Computed values

At the OFR2 level, Ir3Au (space group R-3m) shows a V/N of 14.8 Å3/atom.
At the DFT-r2SCAN level, rhombohedral Zn3CdMg3O7 (space group R3m) (-2.4% biaxial strain in the (0001) plane) shows an out-of-plane strain normal to (0001) of 1.724 %.